- ZnO (space group P63mc) with 1.39% Hf occupancy of the Zn sites (5.9×10²⁰ Hf atoms per cm³), periodic dopants in the neutral charge state, lattice vectors of the r2SCAN-relaxed undoped host, spin-orbit effects omitted: TASK on r2SCAN geometries (remark: not checked against measurements) energy shift of the top of the valence band on doping, with the cores of the host atoms lined up -0.006 eV, spectral weight retained by the valence band edge 92 %, Hf-projected weight of the valence-band edge 0.0 %, CBM shift upon doping, with host-core alignment -0.076 eV, CBM spectral weight 99 %, fraction of the conduction band edge state on hafnium 0.8 %
- P4mm PbTiO3(001) ferroelectric capacitor with SrO-terminated SrRuO3(001) top and bottom electrodes in short circuit, 17 cation planes thick, ending in TiO2, cubic perovskite SrRuO3 strained to fit the film, abrupt single-domain model, with Zr in place of all the outermost cations at its top interface, polarized away from the top interface, planes counted from the interface that the polarization points away from: r2SCAN+rVV10 (remark: not checked against measurements) cation ⟨q_Bader⟩ in cation layer 1 2.60 e, cation ⟨q_Bader⟩ in cation layer 2 1.37 e, cation ⟨q_Bader⟩ in cation layer 3 2.32 e, cation ⟨q_Bader⟩ in cation layer 4 1.43 e, cation ⟨q_Bader⟩ in cation layer 5 2.31 e, cation ⟨q_Bader⟩ in cation layer 6 1.43 e